cubic nickel disilicide [Fm-3m, cubic], Pt diffusing by the vacancy mechanism, replacing silicon, with a silicon-site vacancy as its partner by optB86b-vdW on r²SCAN geometries (remark: the same calculation in r2SCAN missed its lab check; a lower, disordered structure isn't counted; may not be converged with the cell's size; an upper bound) -> Q at fixed vacancy concentration 1.94 eV
hexagonal Ti2AlC [P63/mmc, hexagonal], Bi diffusing by the vacancy mechanism, replacing aluminum, with an aluminum-site vacancy as its partner by optB86b-vdW on r²SCAN geometries (remark: the same calculation in r2SCAN missed its lab check) -> Q at fixed vacancy concentration 0.57 eV